Calculated properties

Calculations on YRhPdIn (F-43m, no. 216) with PBEsol+DMFT yield a maximum PM-phase persistent d-shell moment of 0.091 μB, a maximum short-time (τ = 0) d-shell moment of 1.174 μB and a quasiparticle mass renormalisation of 1.067.
With PBEsol+DMFT, we obtain for Sr2Ru4Si2AsP (Amm2) a maximum PM-phase persistent d-shell moment of 0.074 μB, a maximum short-time (τ = 0) d-shell moment of 1.411 μB and a quasiparticle mass renormalisation of 1.097.
With PBEsol+DMFT, we obtain for Ta2NbRu (P4/mmm, no. 123) (-0.75% equibiaxial strain in (100)) a maximum PM-phase persistent d-shell moment of 0.102 μB, a maximum short-time (τ = 0) d-shell moment of 1.707 μB and a quasiparticle mass renormalisation of 1.065.
Calculations on TaPd (P4/nmm, no. 129) with PBEsol+DMFT yield a maximum PM-phase persistent d-shell moment of 0.000 μB, a maximum short-time (τ = 0) d-shell moment of 0.820 μB and a quasiparticle mass renormalisation of 1.008.
Calculations on Li2CrInO4 (C2/m, no. 12) with PBEsol+DMFT yield a maximum PM-phase persistent d-shell moment of 2.926 μB and a maximum short-time (τ = 0) d-shell moment of 3.063 μB.
With PBEsol+DMFT, we obtain for ZrTiSi (I4/mmm, no. 139) a maximum PM-phase persistent d-shell moment of 0.302 μB, a maximum short-time (τ = 0) d-shell moment of 1.659 μB and a quasiparticle mass renormalisation of 1.223.
With PBEsol+DMFT, we obtain for B2 NiAl (Pm-3m, no. 221) (+4.5% shear, axes [110] and [001]) a maximum PM-phase persistent d-shell moment of 0.050 μB, a maximum short-time (τ = 0) d-shell moment of 0.929 μB and a quasiparticle mass renormalisation of 1.158.
With PBEsol+DMFT, we obtain for Ti10CdIn (C2/m) (-3% uniaxial strain along [100]) a maximum PM-phase persistent d-shell moment of 0.593 μB, a maximum short-time (τ = 0) d-shell moment of 1.771 μB and a quasiparticle mass renormalisation of 1.349.
With PBEsol+DMFT, we obtain for CaRhSiN (P4/nmm, no. 129) a maximum PM-phase persistent d-shell moment of 0.032 μB, a maximum short-time (τ = 0) d-shell moment of 1.062 μB and a quasiparticle mass renormalisation of 1.033.
Calculations on VCoSi (F-43m) with PBEsol+DMFT yield a maximum PM-phase persistent d-shell moment of 0.046 μB and a maximum short-time (τ = 0) d-shell moment of 1.823 μB.
Calculations on NbAu3 (P4/mmm, no. 123) with PBEsol+DMFT yield a maximum PM-phase persistent d-shell moment of 0.180 μB, a maximum short-time (τ = 0) d-shell moment of 1.766 μB and a quasiparticle mass renormalisation of 1.101.
Calculations on SrRhO6I (P312, no. 149) with PBEsol+DMFT yield a maximum PM-phase persistent d-shell moment of 0.000 μB and a maximum short-time (τ = 0) d-shell moment of 1.035 μB.
Calculations on SrCoS2O8 (C2/m) with PBEsol+DMFT yield a maximum PM-phase persistent d-shell moment of 2.883 μB and a maximum short-time (τ = 0) d-shell moment of 2.904 μB.
With PBEsol+DMFT, we obtain for Ti6Sn2O (P-3m1, no. 164) a maximum PM-phase persistent d-shell moment of 0.279 μB, a maximum short-time (τ = 0) d-shell moment of 1.667 μB and a quasiparticle mass renormalisation of 1.346.
With PBEsol+DMFT, we obtain for Ba2CrO4 (I4/mmm) a maximum PM-phase persistent d-shell moment of 1.892 μB, a maximum short-time (τ = 0) d-shell moment of 2.335 μB and a quasiparticle mass renormalisation of 3.551.
Calculations on Ti3S5O (P31m, no. 157) with PBEsol+DMFT yield a maximum PM-phase persistent d-shell moment of 0.036 μB and a maximum short-time (τ = 0) d-shell moment of 1.373 μB.
With PBEsol+DMFT, we obtain for B2 RuAl (Pm-3m) a maximum PM-phase persistent d-shell moment of 0.133 μB, a maximum short-time (τ = 0) d-shell moment of 1.410 μB and a quasiparticle mass renormalisation of 1.205.
With PBEsol+DMFT, we obtain for TaNbInC (P-3m1) a maximum PM-phase persistent d-shell moment of 0.071 μB, a maximum short-time (τ = 0) d-shell moment of 1.702 μB and a quasiparticle mass renormalisation of 1.040.
With PBEsol+DMFT, we obtain for L12 Fe3Ga (+4.5% shear, axes [001] and [110]) a maximum PM-phase persistent d-shell moment of 1.775 μB and a maximum short-time (τ = 0) d-shell moment of 2.321 μB.
Calculations on PdSe2 (P21/c, no. 14) (P = 1 GPa) with PBEsol+DMFT yield a maximum PM-phase persistent d-shell moment of 0.050 μB, a maximum short-time (τ = 0) d-shell moment of 0.860 μB and a quasiparticle mass renormalisation of 1.058.
Calculations on Ta6NiPt3 (Amm2, no. 38) (-1.5% equibiaxial strain in (100)) with PBEsol+DMFT yield a maximum PM-phase persistent d-shell moment of 0.064 μB, a maximum short-time (τ = 0) d-shell moment of 1.030 μB and a quasiparticle mass renormalisation of 1.043.
With PBEsol+DMFT, we obtain for Nb2Ta (C2/m, no. 12) (+1% axial strain in the [100] direction) a maximum PM-phase persistent d-shell moment of 0.139 μB, a maximum short-time (τ = 0) d-shell moment of 1.738 μB and a quasiparticle mass renormalisation of 1.080.
With PBEsol+DMFT, we obtain for CrHfAs2 (P-3m1, no. 164) a maximum PM-phase persistent d-shell moment of 3.264 μB and a maximum short-time (τ = 0) d-shell moment of 3.520 μB.
With PBEsol+DMFT, we obtain for ScMo5 (P4/mmm) a maximum PM-phase persistent d-shell moment of 0.140 μB, a maximum short-time (τ = 0) d-shell moment of 1.784 μB and a quasiparticle mass renormalisation of 1.098.